Computed values

LAK on r2SCAN geometries predicts that bismuth-doped Si₃Ge (P-4m2) containing 2.5×10²⁰ cm⁻³ of substitutional Bi_Ge (2.08% of that sublattice) (periodically doped ordered alloy, neutral impurities, r2SCAN cell parameters from before doping, excluding SOC) (remark: not checked against measurements; the sampled k-points may miss some valleys) has an EF − E_CBM of 0.232 eV.
r2SCAN gives Ge (Fd-3m) with Sb on 1.85% of the Ge sites (8.1×10²⁰ cm⁻³) (periodic array of neutral dopants, at the undoped r2SCAN lattice, no spin-orbit coupling, conduction band edge taken at L) (remark: not checked against measurements; the sampled k-points may miss some valleys) an EF − E_CBM of 0.424 eV.
r2SCAN gives Ge-doped β-Ga₂O₃ (C2/m, 2.5% of Ga sites substituted, 9.5×10²⁰ cm⁻³) (charge-neutral periodic doping, site bonded to 4 oxygen atoms, cell fixed to the undoped r2SCAN lattice, dopant site symmetry m, no spin-orbit interaction) (remark: not checked against measurements; another form is close in energy, and other methods may prefer it) an EF − E_CBM of 1.035 eV.
LAK on r2SCAN geometries gives tellurium-doped Si₃Ge (P-4m2) containing 7.5×10²⁰ cm⁻³ of substitutional Te_Ge (6.25% of that sublattice) (periodically doped ordered alloy, neutral impurities, r2SCAN cell parameters from before doping, excluding SOC) (remark: not checked against measurements) a rigid-band Fermi level above the CBM of the pristine host at the same electron density of 0.499 eV and a DOS at the Fermi level in the rigid-band approximation (undoped host, same electron density) of 7.3e+21 per eV per cm³.
TASK on r2SCAN geometries predicts that InGaZnO4 (R3m) with Hf on 25% of the Zn sites (3.1×10²¹ cm⁻³) (crystal with Ga and Zn in separate layers, periodic array of neutral dopants, at the undoped r2SCAN lattice, no spin-orbit coupling) (remark: not checked against measurements; the Fermi level is uncertain) has an EF − E_CBM of 2.513 eV.
LAK on r2SCAN+rVV10 geometries gives 2H-MoSe₂ (space group P63/mmc) with Cl replacing 2.08% of the Se atoms (6.7×10²⁰ cm⁻³) (layered bulk crystal, periodic neutral dopants, pristine r2SCAN+rVV10 cell, no SOC) (remark: not checked against measurements; the sampled k-points may miss some valleys) a Fermi level relative to the conduction band minimum of the undoped host at the same electron concentration with a jellium background of 0.131 eV.
LAK on r2SCAN geometries predicts that GaAs (F-43m) with 6.25% of the Ga atoms replaced by Ge (1.4×10²¹ cm⁻³) (periodically repeated neutral dopants, lattice constants fixed at the undoped r2SCAN values, no SOC) (remark: not checked against measurements) has a rigid-band Fermi level above the CBM of the pristine host at the same electron density of 0.701 eV and a DOS at the Fermi level in the rigid-band approximation (undoped host, same electron density) of 8.1e+21 per eV per cm³.
HSE06 on r2SCAN geometries predicts that SnO₂:Sb (P42/mnm, 4.17% of the Sn sublattice, [Sb] = 1.1×10²¹ cm⁻³) (periodically repeated neutral dopants, lattice constants fixed at the undoped r2SCAN values, no SOC) (remark: not checked against measurements; the Fermi level is uncertain) has an EF − E_CBM of 1.350 eV.